crystal  symmetry  system  method  remark  result
tetragonal perovskite O3PbTi  -  P-on-O substitution (P_O), Wyckoff 2c, CN = 2 (Ti), d_avg = 1.97 Å  DD-RSH-CAM  -  minimum P–O interatomic distance in charge state +7 1.60 angstrom; P dopant offset from the lattice site at q = +7 1.98 angstrom; minimum P–O interatomic distance in charge state +6 1.64 angstrom; P dopant offset from the lattice site at q = +6 1.96 angstrom; minimum P–O interatomic distance in charge state +5 1.68 angstrom; P dopant offset from the lattice site at q = +5 1.97 angstrom
zinc indium gallium oxide ZnInGaO4  No. 160  P-on-O substitution (P_O), at the 3a Wyckoff position with 3 Ga nearest neighbours, average distance 1.91 Å  r2SCAN meta-GGA  -  minimum P–O interatomic distance in charge state +7 1.54 angstrom; P dopant offset from the lattice site at q = +7 2.62 angstrom; P dopant offset from the lattice site at q = +5 2.48 angstrom
zircon-type O4SiZr  -  P interstitial (P_i)  DD-RSH-CAM  -  minimum P–O interatomic distance in charge state +3 1.57 angstrom; minimum P–O interatomic distance in charge state -1 1.85 angstrom; minimum P–Si interatomic distance in charge state -3 2.15 angstrom; minimum P–Si interatomic distance in charge state -5 2.17 angstrom
ceria (CeO2)  No. 225  P interstitial (P_i)  HSE06 hybrid DFT  this charge state isn't settled  minimum P–O interatomic distance in charge state +5 1.52 angstrom; minimum P–O interatomic distance in charge state +4 1.52 angstrom; minimum P–O interatomic distance in charge state 0 1.59 angstrom; minimum P–O interatomic distance in charge state -1 1.63 angstrom